First-principles data

IrLiGe (space group P4/nmm, no. 129); r²SCAN; mean imaginary part of the interband dielectric function from 800 to 2500 nm: 6.2
Bi2CeLi3Se6 (space group C2/m, no. 12); r²SCAN; saturation magnetization: 0.039 T
ZrBi2S5 (space group Cmcm, no. 63); r2SCAN+rVV10; electron effective mass along a: 0.38 m_e; electron effective mass along b: 1.1 m_e; electron mass parallel to the c-axis: 3.8 m_e
MnAgNaBr6 (space group P312, no. 149); r2SCAN+U+rVV10; net magnetic moment μ: 0.00 Bohr magnetons per atom
C15H15CuN2O6P (space group P-1); r2SCAN+rVV10; formation enthalpy: -0.43 eV atom⁻¹
NpCl4 (space group I41/amd, no. 141); r2SCAN+U; Np spin moment magnitude (with SOC): 2.73 μ_B; net spin moment μ_S from a spin-orbit calculation: 2.86 μB per formula unit
Ca2TlCs2F7 (space group I4/mmm, no. 139); HSE; theoretical smallest direct gap: 6.40 eV; theoretical band gap in the presence of spin-orbit coupling: 6.05 eV; theoretical smallest same-k valence-to-conduction gap with SOC: 6.05 eV
HfGeO4 (space group I41/a, no. 88); r²SCAN; size of the Ge NMR quadrupolar coupling C_Q: 39.4 MHz; Ge NQR frequency ν_NQR (highest line): 6.56 MHz; principal EFG component V_zz at the O site: 9.18 ×10²¹ V/m²; (V_xx − V_yy)/V_zz at the O site: 0.56; size of the O NMR quadrupolar coupling C_Q: 5.68 MHz; O NQR frequency ν_NQR (highest line): 1.62 MHz
Zn3Ag2Mg4 (space group P-3m1, no. 164); r²SCAN; density of states at the Fermi energy: 0.25 per eV per atom
Ru2NiYB (space group P4/mmm, no. 123); r²SCAN; density of states at the Fermi energy: 0.66 per eV per atom
MoNa2CsF6 (space group P21/c, no. 14); r2SCAN+U; E_hull: 59 meV atom⁻¹; D_calc: 3.81 g/cm^3
V6Mn5Co (space group Immm); r²SCAN; worst-axis ρ_0λ: 17.7 ×10⁻¹⁶ Ω m²; current spin polarization: -6 %